Within PBEsol, the (211) surface of Sr3NTe [Pm-3m] is found to have a surface formation energy of 0.3 J/m^2. The (0001) surface of Mo2N3 [P63/mmc, No. 194] was studied in r2SCAN+rVV10, where its surface formation energy equals 1.5 J/m^2.